Calculations on an O atom (bonded to 2 In and 1 Ga at 1.79 to 2.11 Å) in amorphous InGaZnO4 of low density (5.24 g/cm³) (defect-free, quenched sample 4) with r2SCAN (remark: such values missed their lab check; a learned potential made the glass) yield a C_Q(¹⁷O) of 5.75 MHz and a quadrupolar asymmetry parameter ηQ of 0.57.